DFT results

Formula	Symmetry	Theory	Rigidity modulus [GPa]	Tensile modulus [GPa]
Ti<sub>16</sub>Ru<sub>15</sub>Sb	Fm-3m	PBEsol	106	274
NbPdTe<sub>5</sub>	Pnma	r2SCAN+rVV10	16	41
CaNiSi	Pnma	r2SCAN	39	102
BaCaH<sub>4</sub>	P4/nmm	r2SCAN	26	63
Ti<sub>7</sub>Nb<sub>2</sub>N<sub>9</sub>	R-3m	r2SCAN	195	483
Hf<sub>4</sub>Nb<sub>2</sub>Pt<sub>6</sub>In<sub>4</sub>SnSb	C2	r2SCAN	51	137
Li<sub>2</sub>NbO<sub>3</sub>	Immm	r2SCAN	101	247
SmRhIn	P-62m	r2SCAN	31	85
Ir3S8	R-3	r2SCAN	89	216
Bi<sub>3</sub>SbS<sub>6</sub>	P2<sub>1</sub>/m	r2SCAN+D4	9	26
BaPtZn	P6<sub>3</sub>/mmc	r2SCAN	22	57
Ca<sub>3</sub>V<sub>5</sub>O<sub>12</sub>	R-3c	r2SCAN+U	62	162
Ba3PtZrSe2S4	Cc	r2SCAN	22	56
Pt<sub>3</sub>In<sub>5</sub>	R-3m	r2SCAN	35	95
vanadia (V<sub>2</sub>O<sub>5</sub>)	C2/m	r2SCAN+D4	19	48
CsLiScIn3	P4/nmm	r2SCAN+rVV10	5	13